First-principles data

Calculations on B on Si's site next to interstitial F in 4H-SiC in P63mc (4H polytype, charge -1, spin 1/2, on the quasi-cubic site of Si, about C1 symmetry, nucleus: Si with 4 C at 1.80 to 1.91 Å, 1.8 Å from the atom with the most spin) with HSE06 hybrid DFT (remark: this charge is never the stable one; the isotropic part lacks core polarization) yield an isotropic ²⁹Si hyperfine parameter A_iso of -7.70 MHz and an anisotropic ²⁹Si hyperfine constant b (A∥ = a + 2b) of -2.63 MHz.